DFT results

At the RPBE//r2SCAN+rVV10 level, the reaction MoCp2H2 → MoH(C5H5)2* + H* (MoCp2H2 = bis(cyclopentadienyl)dihydridomolybdenum) on pristine Mo(110) (1.12 nm² surface unit cell) (remark: r2SCAN+rVV10 missed its lab check on barriers; a lower path may exist; the adsorbed molecule has a nearly broken bond; the saddle may be that of another motion) shows an Ea from the adsorbed state of 0.28 eV.
At the optB88-vdW//r2SCAN+rVV10 level, the reaction Cl* + BuSH → SBu* + HCl (BuSH = butanethiol) on (0001) face of beta-Si₃N₄ with a mixed termination of 6.0 Cl and 6.0 NH per square nanometre (1.50 nm² surface unit cell) (remark: r2SCAN+rVV10 missed its lab check on barriers) shows an Ea from the adsorbed state of 1.82 eV and a transition-state energy relative to the separated reactants of 1.32 eV.
According to RPBE//r2SCAN+rVV10, the reaction Si2H6(g) + H* → Si2H5* + H2(g) (exchange with a surface group; the molecule's Si atom gives one of its own H atoms to the leaving group, and takes the surface's) at a surface Si atom that is rebonded to a step on H-passivated Si(001)-(2×1) with rebonded SB step edges (surface cell area 4.73 nm²) (remark: not checked against measurements) has an activation barrier from the adsorbed state of 1.88 eV, a transition-state energy relative to the separated reactants of 2.23 eV, an energy barrier of the reverse surface reaction, from adsorbed products of 2.01 eV and an overall activation energy, largest rise from any state to a later one, with desorption included of 2.23 eV.
At the HSE06-D3(BJ)//r2SCAN+rVV10 level, the reaction O-H* + SiMe3Cl → O-SiMe3* + HCl (first ligand exchange) on α-cristobalite SiO₂(101) with 4.9 single Si-OH groups per nm² (surface cell area 1.63 nm²) (remark: r2SCAN+rVV10 missed its lab check on barriers) shows an activation barrier from the adsorbed state of 1.09 eV, a transition-state energy relative to the separated reactants of 0.43 eV, an energy barrier of the reverse surface reaction, from adsorbed products of 1.03 eV and an overall activation energy, largest rise from any state to a later one, with desorption included of 1.09 eV.
At the rev-vdW-DF2//r2SCAN+rVV10 level, the reaction O-H* + Hf(MeCp)2Me(OMe) → O-Hf(MeCp)2(OMe)* + CH4 (Hf(MeCp)2Me(OMe) = methoxo(methyl)bis(methylcyclopentadienyl)hafnium) on amorphous TiO₂ with 4.1 OH per 100 Å² of surface (1.46 nm² surface unit cell) (remark: r2SCAN+rVV10 missed its lab check on barriers; one patch of a glass that a learned potential made) shows an Ea from the adsorbed state of 0.41 eV and a transition-state energy relative to the separated reactants of -0.91 eV.
At the ωB97M-V//r2SCAN+rVV10 level, the reaction PH3(g) + H* → PH2* + H2(g) (exchange with a surface group; the two bonds swap partners) at a surface Ge atom on H-covered Ge(110) (1.36 nm² cell) (remark: not checked against measurements) shows an activation barrier from the adsorbed state of 2.56 eV, a transition-state energy relative to the separated reactants of 2.38 eV, an energy barrier of the reverse surface reaction, from adsorbed products of 2.67 eV and an overall activation energy, largest rise from any state to a later one, with desorption included of 2.56 eV.
According to RPBE//r2SCAN+rVV10, the reaction SiCl4(g) → SiCl3* + Cl* (dissociative adsorption; SiCl3 goes to the C atom and Cl to the Si atom) at an atom of a step's edge and a top atom bonded to it (bare Si and bare C) on otherwise H-terminated 4H-SiC(0001̄) with bilayer steps (surface cell area 2.62 nm²) (remark: r2SCAN+rVV10 missed its lab check on barriers) has an activation barrier from the adsorbed state of 0.37 eV, a transition-state energy relative to the separated reactants of 0.61 eV, an Ea,rev of 2.53 eV and an effective energy barrier (largest climb from any state to any later state on the path) of 0.61 eV.
According to RPBE//r2SCAN+rVV10, the reaction H2(g) + Cl* → H* + HCl(g) (exchange with a surface group; the two bonds swap partners) at a surface Ge atom next to Si on Si(001)-2x1:Cl (surface cell area 2.36 nm²) (remark: not checked against measurements; other bonds change too) has an activation barrier from the adsorbed state of 2.08 eV, a transition-state energy relative to the separated reactants of 2.09 eV and an energy barrier of the reverse surface reaction, from adsorbed products of 1.74 eV.
At the ωB97M-V//r2SCAN+rVV10 level, the reaction H2S → SH* + H* (dissociative adsorption) on bare (0001)-oriented α-Al₂O₃ substrate (surface cell area 1.37 nm²) (remark: r2SCAN+rVV10 missed its lab check on barriers) shows an activation barrier from the adsorbed state of 0.18 eV, a transition-state energy relative to the separated reactants of -0.75 eV and an Ea,rev of 0.64 eV.